Calculations on HBr phase III (Cmc2₁, orthorhombic) with r2SCAN+rVV10 yield a single-crystal elastic constant C11 of 11.2 GPa, a single-crystal elastic constant C12 of 4.7 GPa, a single-crystal elastic constant C13 of 3.3 GPa, a single-crystal elastic constant C22 of 11.9 GPa, a single-crystal elastic constant C23 of 7.3 GPa and a single-crystal elastic constant C33 of 14.6 GPa. Calculations on Rb₂InNp₃O₁₂ (rubidium indium neptunium oxide) (C2/m, monoclinic) with r2SCAN+U yield a formation energy from the elements of -2.56 eV/atom.